DFT results

- BaHBrCl (Pm), at p = 4 GPa: HSE06 calculated minimum direct band gap 6.431 eV
- IrCsSe2 (P63/mmc): PBEsol bulk modulus B 63 GPa
- Zn2PCl2 (C2/m), on the lattice of Hg2PCl2: r2SCAN (remark: without LO-TO splitting) maximum zone-center phonon frequency (no LO-TO splitting) 393 cm^-1
- AuRb2As (Cmcm): PBEsol electron band mass 0.32 m_0
- Zn3Hg2S5 (R3m): PET-MAD-S 1.6 (machine-learned potential) bulk modulus B 66 GPa
- BiRhYLi (F-43m): r2SCAN (remark: doubtful: the gap is so narrow that the bands may be inverted) electron band mass 0.23 m_0
- Zr2AuCu (P4/mmm): r2SCAN out-of-plane (c-axis) ρλ product 9.011 10⁻¹⁶ Ω m²
- VSnO4 (I41md): r2SCAN ΔHf -2.20 eV atom⁻¹
- Zn2CuMg (I-4m2): PBEsol (remark: without LO-TO splitting) maximum zone-center phonon frequency (no LO-TO splitting) 282 cm^-1
- β-Ti4Bi2O11, (001)-plane biaxial strain: +1%: DD-r2SCANH calculated energy gap 3.88 eV; vs observed: unstrained Ti4Bi2O11 (monoclinic, C2/c): optical gap 3.24 eV (powder, UV-Vis diffuse reflectance)
- Mo2BSi (P63/mmc), using the Mo2BGe cell parameters: HSE06 calculated energy gap 0.00 eV
- Hf2ZrTiO8 (Cmm2): r2SCAN ΔHf -3.61 eV atom⁻¹
- HfTi3C2N2 (Cmmm): AM05 average volume per atom 10.2 Å3/atom
- Ir2BaAs2 (I4/mmm): LDA D(E) averaged from about 0.2 eV below to about 0.2 eV above EF 0.535 states/eV per atom
- L12 InPt3: PET-MAD-S 1.6 (machine-learned potential) ΔHf -0.44 eV atom⁻¹
- Ag3Ru (P-6m2): HSE06 calculated energy gap 0.00 eV